Simulation summary

Q: What does DD-r2SCAN give for Bi on Si's site next to interstitial C in diamond cubic Si [Fd-3m] (net spin 0 μB at charge +1 and 1 μB at charge 0, in a metastable form at charge 0) (remark: other motions may carry the capture; such barriers missed their lab check, and real ones can be far lower)?
A: The ΔEb for e⁻ capture (Marcus), initial charge state +1 is 0.39 eV.

Q: What does HSE06 give for Te on O's site in bixbyite In2O3 [Ia-3] (net spin 1 μB at charge +5 and 0 μB at charge +4) (remark: one charge is never the lowest (negative U); it has rearranged away from the named sites; an unsure charge correction; such barriers missed their lab check, and real ones can be far lower)?
A: The ΔEb for e⁻ capture (Marcus), initial charge state +5 is 0.37 eV.

Q: What does DD-r2SCAN give for a nearest-neighbor N_{C}–Va_{Si} pair in 4H-silicon carbide (hk pair with h on the C sublattice and k on the Si sublattice, net magnetic moment 2 μB when the charge is -1 and 1 μB when it is -2) (remark: such barriers missed their lab check, and real ones can be far lower)?
A: The ΔEb for e⁻ capture (Marcus), initial charge state -1 is 0.34 eV.

Q: What does HSE06 give for a N_{O} center in ordered Hf0.5Zr0.5O2 [Pc, monoclinic] (2Hf+2Zr-coordinated O site (mean 2.19 Å), net spin polarization 0 μB in the +7 charge state and 1 μB in the +6 charge state, +6 state taken in its metastable configuration) (remark: it has rearranged away from the named sites; one charge is never the lowest (negative U); an unsure charge correction; a lower structure may be missing; the host also self-traps holes; from an extrapolated curve; such barriers missed their lab check, and real ones can be far lower)?
A: The Marcus activation energy for hole capture by the defect in charge state +6 is 1.63 eV.

Q: What does DD-r2SCAN give for a N_{O} center in monoclinic zirconium oxide [P21/c, monoclinic] (O site surrounded by 3 Zr atoms averaging 2.09 Å away, m_tot(q = +2) = 1 μB, m_tot(q = +1) = 0 μB, q = +1 not in its ground-state configuration) (remark: it has rearranged away from the named sites; one charge is never the lowest (negative U); the host also self-traps holes; such barriers missed their lab check, and real ones can be far lower)?
A: The Marcus activation energy for hole capture by the defect in charge state +1 is 0.18 eV.